1. adsorbate-free Ti (0001) facet, C atom (in C2H6N; bonded to 3 H and N) of reacted SiMe2(NMe2)2 (split into C4H10NSi (on Ti), 2 × H (on Ti) and C2H6N (on Ti)), coverage 0.84 per nm²: r2SCAN on r2SCAN+rVV10 geometries (remark: other products may be lower) Bader charge on C in the ground state 0.38 e, Bader charge on C in the core-hole state, including the charge of the hole -0.80 e, ΔN_Bader of the adsorbate (core-hole state minus ground state, overestimates charge transfer) 0.55
2. 4H-SiC, Ge–Ti defect pair (Ge_Si–Ti_Si), 4H polytype, charge 0, on the Si site with 4 C at 1.89 to 1.90 Å and the Si site with 4 C at 1.88 to 1.89 Å: r2SCAN QTAIM charge of a single C atom 1.2 Å away from the defect centre -2.23 e, mean net Bader charge of 2 carbon atoms located 2.5 Å from the center of the defect (algebraically lower of 2 site types there) -2.55 e, average Bader charge of 2 C atoms 2.5 Å from the defect center (higher-valued of 2 types at that distance) -2.47 e, Bader charge of one C atom 3.4 Å from the defect center (lower value of the 2 types at that distance) -2.55 e, net Bader charge of one carbon atom located 3.4 Å from the center of the defect, for the higher-valued of 2 kinds of site there -2.46 e, QTAIM charge of a single Si atom 3.5 Å away from the defect centre 2.77 e
3. dried non-crystalline SiO2 with strained, surface-exposed Si and free OH at an areal density of 1.4 nm⁻², C atom (bonded to 2 H, N and C) of intact adsorbed (3-aminopropyl)triethoxysilane, coverage 0.69 per nm²: r2SCAN on r2SCAN+rVV10 geometries (remark: one small patch, and a learned potential made the glass; the surface is metastable, as it has a lower form) Bader charge on C in the ground state 0.29 e, Bader charge on C in the core-hole state, including the charge of the hole -0.75 e, ΔN_Bader of the adsorbate (core-hole state minus ground state, overestimates charge transfer) 0.11
4. hydroxylated wurtzite ZnO(10-10), with 3.0 terminal OH, 3.0 bridging OH and 3.0 H2O per nm², C atom (in C5H7O2; bonded to O and 2 C; one of 2 alike) of reacted acetylacetone (enol) (split into C5H7O2 (on Zn) and H (on O)), coverage 0.75 per nm²: r2SCAN on r2SCAN+rVV10 geometries (remark: other products may be lower) Bader charge on C in the ground state 0.81 e, spread of the C 1s initial-state shifts across like atoms (highest minus lowest) 0.06 eV
5. monoclinic HfO2(001) film with Ti3AlC(001) top and bottom electrodes, C atom (bonded to 5 Ti at 2.02 to 2.12 Å and 1 La at 2.60 Å; bonded to the added La; 2.1 Å into the electrode from the electrode's outer plane) at La on Ti's site (0.5 Å outside the electrode's outer plane) in a stack: r2SCAN (remark: one small model of the interface; atoms move off their sites; the stack's own moments are left out) Bader charge on C in the ground state -2.20 e
6. hydroxylated monoclinic HfO2(-111), with 2.3 terminal OH, 2.3 bridging OH and 2.3 H2O per nm², C atom (bonded to 2 O and C) of intact adsorbed acetic acid, coverage 0.76 per nm²: r2SCAN on r2SCAN+rVV10 geometries (remark: at best metastable, as a reacted form is lower) Bader charge on C in the ground state 1.61 e
7. NH2/H-terminated Si(100)-(2×1) (one of each per dimer, all NH2 on the same side of the dimer row), C atom (bonded to 3 H and Al; one of 2 alike) of intact adsorbed AlMe2(OiPr), coverage 0.85 per nm²: r2SCAN on r2SCAN+rVV10 geometries Bader charge on C in the ground state -0.68 e, Bader charge on C in the core-hole state, including the charge of the hole -1.35 e, ΔN_Bader of the adsorbate (core-hole state minus ground state, overestimates charge transfer) 0.07
8. adsorbate-free Ru (0001) facet, C atom (bonded to 3 H and C, and to Ru of the surface) of intact adsorbed W(NtBu)2(NMe2)2, coverage 0.63 per nm²: r2SCAN on r2SCAN+rVV10 geometries (remark: partly dissociated, with a bond stretched by over 18%; at best metastable, as a reacted form is lower) Bader charge on C in the ground state -0.10 e, Bader charge on C in the core-hole state, including the charge of the hole -1.12 e, ΔN_Bader of the adsorbate (core-hole state minus ground state, overestimates charge transfer) 0.56